First-principles data

HgMg4Se2Te3 (R3m) by MACE-MPA-0+D3(BJ) (machine-learned potential) → elastic stiffness c44 10.33 GPa, isotropic Poisson ratio (VRH) 0.368, longitudinal sound velocity vl (polycrystalline) 3.696 km s⁻¹, transverse sound velocity vt of the polycrystalline aggregate 1.686 km s⁻¹, elastic-constant Debye temperature TD 180.7 K
MgSn5O6 (P4mm) by r2SCAN+D3(BJ) → electron effective mass 0.37 m_0
SbVO4 (I41/a) by SCAN → computed minimum vertical band gap 1.512 eV
Pd4AgCuAl2 (R-3m) by EAM (force field) → minimum optical phonon frequency ω_min at the Γ point (imaginary modes negative) 58.68 1/cm
Cr4CP3 (C2), under 12 GPa pressure by PBEsol+DMFT → largest persistent d-electron local moment in the paramagnet 0.210 Bohr magnetons, max. d-shell μ_inst 1.891 Bohr magnetons, quasi-particle mass in units of the bare band mass 1.251
SnGe (C2/m), +1.6% (001) biaxial strain by GFN1-xTB (tight binding) → average volume per atom 28.6 A^3/atom
C4H12Br4FeP (F-43m), at 0.5 GPa by r2SCAN+D3(BJ) → computed bandgap energy 1.80 eV
Cd5Hg3S7Te (Cm) by PET-OMat-S (machine-learned potential) → VRH shear modulus G 15.99 GPa, VRH Young's modulus 43.23 GPa, isotropic Poisson ratio (VRH) 0.352, longitudinal sound velocity vl (polycrystalline) 3.506 km s⁻¹, transverse sound velocity vt of the polycrystalline aggregate 1.675 km s⁻¹, elastic-constant Debye temperature TD 185.6 K
Ta3Pb (I-42m) by r2SCAN meta-GGA → lattice parameter a 10.61 angstrom, cell length c 5.702 angstrom, ρ 15.54 g/cm3, average nearest-neighbour interatomic distance 2.784 angstrom, minimum first-shell coordination distance d_min of Ta 2.670 angstrom, maximum first-shell Ta–neighbour separation r_max 3.094 angstrom
ZrNbMn2 (I41/amd), spin-restricted by DFT (PBEsol) → average volume per atom 14.6 A^3/atom
Sc5AlGaN7 (R3m), -1.5% (0001) biaxial strain by MACE-MPA-0 (machine-learned potential) → E_strain 7.943 meV atom⁻¹, mean in-plane normal stress in the tension-positive convention -8.090 GPa
ZnSiP2 (Pna21), +1.5% uniaxial strain along [100] by HSE06 hybrid DFT → computed minimum vertical band gap 2.466 eV, median photon energy hν for optical transitions 5.497 eV, E_strain 2.084 meV atom⁻¹, uniaxial stress (tension positive) 2.283 GPa; vs lab value: unstrained ZnSiP2 (I-42d): smallest direct gap = 2.96 eV (298 K)
PbSn2HgSe4 (Cmmm) by DFT (PBEsol) (remark: doubtful) → DOS within ~0.4 eV of EF 0.232 states/eV per atom
Ge3As2Sb (C2/m), +3% (001) biaxial strain by HSE06+D3 → computed bandgap energy 0.76 eV
Sr2CoO2Cl2 (I4/mmm) by HSE06 hybrid DFT → total magnetic moment per atom 0.43 Bohr magnetons per atom
CuBiO2 (P21/m) by HSE06+D3(BJ) → electron effective mass 0.44 m_0
Ge4STe3 (R3m), +1% (0001) biaxial strain by HSE06 hybrid DFT → average volume per atom 26.5 A^3/atom
Pt5S3Se6Te (P3m1), (0001) plane strained biaxially by +2.25%, remaining dimensions unchanged by r2SCAN+D3(BJ) → DOS within ~0.4 eV of EF 0.247 states/eV per atom, E_strain 14.85 meV atom⁻¹, mean in-plane normal stress in the tension-positive convention 5.003 GPa
K4LiCuAsP (Cm) by AK13 → electron effective mass 0.87 m_0
YAuOS (Cmme), in the LaAuOS lattice by r2SCAN meta-GGA → computed minimum vertical band gap 1.034 eV
GeC (P63/mmc), -2.4% uniaxial strain along [0001] by GFN1-xTB (tight binding) (remark: doubtful: it relaxed to a cell whose proportions differ from the given one's by over 8%) → E_strain 0.387 meV atom⁻¹, uniaxial stress (tension positive) -0.282 GPa
PtNi4 (I4/m), +0.8% (001) biaxial strain by PBEsol+DMFT → computed bandgap energy 0.00 eV
MgYCu2 (P63/mmc) by SevenNet-0 (machine-learned potential) → elastic stiffness c44 31.08 GPa, isotropic Poisson ratio (VRH) 0.339, longitudinal sound velocity vl (polycrystalline) 4.590 km s⁻¹, transverse sound velocity vt of the polycrystalline aggregate 2.263 km s⁻¹, elastic-constant Debye temperature TD 284.1 K
RbCuMnTe2 (I-4m2), uniaxial strain ∥ [001]: -2.4% by HSE06 hybrid DFT → average lateral strain 0.526 %
Pb2Cd4SSe5 (P3m1) by PET-OMat-S (machine-learned potential) → ΔHf -0.54 eV per atom
Sn3Pt2S7Se3 (P3m1) by PET-MAD-S 1.6+D3(BJ) (machine-learned potential) → elastic stiffness c44 14.95 GPa, isotropic Poisson ratio (VRH) 0.255
Sc4FeCu3 (Pmmm) by r2SCAN meta-GGA (remark: doubtful: it includes the strain energy of another functional's geometry) → ΔHf -0.17 eV per atom
NaBrF2 (R-3m) by SOGGA (remark: doubtful: the cell is unstable against strain in DFT) → elastic stiffness c11 37.68 GPa, elastic stiffness c12 13.65 GPa, elastic stiffness c13 20.93 GPa, elastic stiffness c33 71.23 GPa, elastic stiffness c44 -5.76 GPa
Li3AgH4Se4 (P2) by HSE06 hybrid DFT → ⟨d⟩ from the Ag site to its 14 NNs 3.147 angstrom
SnSi5 (Fmm2) by GFN1-xTB (tight binding) → average volume per atom 24.7 A^3/atom
tetragonal yttrium disilicide, -0.5% (110) biaxial strain by MN12-SX → computed bandgap energy 0.00 eV; vs lab value: unstrained YSi2 (phase not stated): band gap = 0 eV (metallic, no gap)
Pb4STe3 (R-3m), +1.5% biaxial strain in the (0001) plane by DFT (PBEsol) → E_strain 2.785 meV atom⁻¹, mean in-plane normal stress in the tension-positive convention 0.950 GPa